formula, space group, system, method, remark, result
ordered SnS1.5Se0.5, Cm, biaxially strained by -1.2% in the (100) plane, PBE+D3(BJ), -, volume 23.0 Å³ per atom
HfN3NbTi, Cmmm, -, MACE-MPA-0 (machine-learned potential), -, shear modulus (Hill average) 114.4 GPa; Young's modulus (Hill average) 301.9 GPa; highest zone-centre vibration of the computed cell 527.4 cm⁻¹; energy relative to the I4mm order 8.828 meV/atom; Poisson's ratio (Hill average) 0.320; longitudinal speed of sound in a polycrystal 6.840 km/s
N2NbV, P3m1, -, PBE, -, volume 12.0 Å³ per atom
CaCd2P2, P-3m1, biaxially strained by +1% in the (0001) plane, PBE+D3, -, mean electron effective mass 0.11 electron masses
AlInS3, R3c, -, MACE-MPA-0 (machine-learned potential), -, formation energy -0.74 eV per atom
ordered In0.5Al0.5Bi, R-3m, in the unit cell of InAlSb2, LDA, -, theoretical band gap 0.00 eV
rutile TiO2, P42/mnm, -, PBEsol, doubtful, lowest optical phonon at the zone centre (negative if imaginary) 82.83 cm⁻¹
PbCdSSe, P3m1, +0.5% uniaxial strain along [11-20], PET-MAD-S 1.6 (machine-learned potential), -, volume 25.0 Å³ per atom
FeMnNiPt, P4/mmm, -, WC, -, density of states within about 0.2 eV of the Fermi level 1.183 states/eV per atom; spin polarisation near the Fermi level -31.29 %; largest spin moment on one atom 3.127 μB
Al6NbTa2, C222, -, PBE, -, density of states within about 0.2 eV of the Fermi level 0.721 states/eV per atom
Cu3Au-type Au3Pd, -, -, PET-OMat-S (machine-learned potential), -, lowest optical phonon at the zone centre (negative if imaginary) 85.99 cm⁻¹
L21 FeRu2Si, -, -, RPBE, -, theoretical band gap 0.00 eV
CdPbAs2, P-4m2, at 2 GPa, PET-MAD-S 1.6 (machine-learned potential), without LO-TO splitting, highest zone-center phonon frequency 210 cm⁻¹
InGaSb2, P3m1, -, PBEsol, -, volume 31.4 Å³ per atom
ordered HfGe0.5Sn0.5, P3m1, -, PBE, -, formation energy 0.41 eV per atom
Cd4SSeTe2, Pm, at a pressure of 0.5 GPa, HSE06@PBE, -, theoretical band gap 0.79 eV
ordered Sc0.5In0.5N, Pmm2, -, revPBE, doubtful: it includes the strain energy of another functional's geometry, formation energy -0.60 eV per atom
GaAlAsSb, R3m, "+1.6% biaxial strain in the (0001) plane, other dimensions held", PBE, -, lowest optical phonon at the zone centre (negative if imaginary) 57.13 cm⁻¹
InAlO3, R3m, -, MACE-MPA-0 (machine-learned potential), -, formation energy -2.41 eV per atom
AsNb2P3Ta2, C2, uniaxial strain ε = -2% along [100], r2SCAN, -, volume 16.1 Å³ per atom
AlGaInN3, P3m1, uniaxial strain ε = +3.6% along [0001], PBEsol, -, mean transverse strain -0.786 %
TiSi4C5, R3m, -, LDA, -, elastic constant C13 84.63 GPa; elastic constant C33 488.7 GPa; elastic constant C44 34.41 GPa; Poisson's ratio (Hill average) 0.314
GeHf3O8, C2, -, WC, doubtful, hole mass (harmonic mean over directions) 1.880 m_e
TiSi3O8, P3m1, P3m1 order with 50% unlike pairs, rigid-ion Morse (force field), -, volume 18.5 Å³ per atom